Simulation summary

α-cristobalite SiO<sub>2</sub>(101) with 4.9 Q³ silanols/nm², C atom (in a molecule with no bond to the surface; bonded to H and 2 C; one of 3 alike) of intact adsorbed pyridine, coverage 0.61 per nm²
functional: HSE06 ΔSCF on r2SCAN+rVV10 geometries
remark: not checked against measurements
ΔE<sub>B</sub>(C 1s) vs. C bonded to H and 2 C in pyridine gas, averaged over 3 such atoms: -0.03 eV